First-principles data

[DFT-r2SCAN] Fr₂HfH₆ [P3̄m1, no. 164]: bulk elastic modulus = 13 GPa
[MACE-MPA-0 (machine-learned potential)] Sr₂LuFeO₆ [Fm3̄m, no. 225] (remark: not the ground state): bulk elastic modulus = 121 GPa
[PET-MAD-S 1.6 (machine-learned potential)] InAlWSe6 [P-31c]: bulk elastic modulus = 67 GPa
[MACE-MPA-0 (machine-learned potential)] Ta₄NbC₄ [I4/m, no. 87]: bulk elastic modulus = 296 GPa
[PET-OMat-S (machine-learned potential)] HfZr₂Ru₄Ge₄ [Immm, no. 71]: bulk elastic modulus = 174 GPa
[BEEF-vdW] Ga₄P₃N [Pm3̄m, no. 221]: bulk elastic modulus = 91 GPa
[PET-MAD-S 1.6 (machine-learned potential)] Zr₇AlN₂ [Fm3̄m, no. 225]: bulk elastic modulus = 128 GPa
[MACE-MPA-0 (machine-learned potential)] SrRuS₃ [Pnma, no. 62]: bulk elastic modulus = 75 GPa
[SevenNet-0 (machine-learned potential)] Ru9Rh [P-6m2]: bulk elastic modulus = 283 GPa
[SevenNet-l3i5+D3(BJ) (machine-learned potential)] Y₂CI₂ [P3̄m1, no. 164]: bulk elastic modulus = 40 GPa
[DFT-HSE06] Sr₂CdSeO₆ [Fm3̄m, no. 225]: bulk elastic modulus = 139 GPa
[DFT-PBEsol] KLi₂IrH₆ [P3̄m1, no. 164]: bulk elastic modulus = 22 GPa
[PET-OMat-S (machine-learned potential)] IrCoNi4Al6 [I4mm]: bulk elastic modulus = 169 GPa
[PET-OMat-S (machine-learned potential)] Sr₄SbAsBr₂ [P2₁/m, no. 11]: bulk elastic modulus = 22 GPa
[DFT-PBEsol] Sc₂Ge₂O₇ [C2/m, no. 12], under an applied pressure of 9 GPa: bulk elastic modulus = 164 GPa
[PET-OMat-S (machine-learned potential)] TiCo₄Al₃ [P4/mmm, no. 123]: bulk elastic modulus = 174 GPa